Simulation summary

4H-SiC [P63mc], Ga on Si's site next to interstitial O, 4H polytype, charge 0, Cs symmetry / r2SCAN meta-GGA / bond length O-C (at the defect): 1.363 Å / net spin moment: 1 μB